First-principles data

| Compound | Space group | Method | Electron effective mass [m₀] |
|---|---|---|---|
| trigonal Li₂BaCaP₂ | P3̄m1, trigonal | r2SCAN+SOC | 0.49 |